We ran PBEsol on HSE06 geometries on the Nb_Zr-Si_Zr associate in monoclinic ZrO2 (charge 0, spin 1/2, about C1 symmetry, nucleus: Zr with 7 O at 2.03 to 2.36 Å, 3.5 Å from the atom with the most spin) (remark: not checked against measurements) and found that its quadrupole coupling eQVzz/h of ⁹¹Zr is -50.5 MHz.